Computed values

[r2SCAN+SOC] Sc₅Si₃ (#193), niobium substitutional on scandium (NbSc) (8-fold site), 1-in-30 replacement (remark: doubtful: it includes the strain energy of another functional's geometry): substitution energy = 0.50 eV
[optB86b-vdW] Mg₆CuGa₂ (#189): N(E) within ~0.4 eV of EF = 0.371 states/eV per atom
[PBEsol] V₃Ru₃Ga₂ (#160), (112̄0) surface plane, d_slab = 10.5 Å: surface energy = 2.48 J m⁻²
[HSE06] stannite ZnCu₂GeS₄ (I4̄2m, tetragonal), B at the Cu position, substitution level 1/8 (remark: doubtful: it includes the strain energy of another functional's geometry): substitution energy = 3.98 eV
[TPSS] InSiTe₃ (#162): computed largest eigenvalue gap in the neighborhood of the Fermi level = 0.474 eV, computed highest occupied to lowest unoccupied eigenvalue gap = 0.474 eV
[PBEsol] M-type LuTaO₄ (#15), ruthenium substitutional on lutetium (RuLu), 1-in-4 replacement: substitution energy = 9.62 eV
[LDA] LaScRhSi₂ (#119), (100) surface plane, d_slab = 8.3 Å: N(E) within ~0.2 eV of EF = 0.744 states/eV per atom
[LDA] TlHfS₂Cl (#11), (100) surface plane, d_slab = 16.0 Å: computed VBM–CBM gap = 1.51 eV
[r2SCAN+D3(BJ)] Rb₂K₂CdP₂ (#166), (112̄0) surface plane, d_slab = 8.7 Å: ionization energy = 2.77 eV
[PBEsol] PtAl₃ (#62): formation energy from the elements = -0.66 eV atom⁻¹
[WC] Zr3Fe2Cu, (110) film, about 9 Å thick: computed VBM–CBM gap = 0.00 eV
[r2SCAN+rVV10] YIn₆GaN₈ (#111), mercury substitutional on indium (HgIn) (site 3 of 3), 1-in-12 replacement: substitution energy = 3.47 eV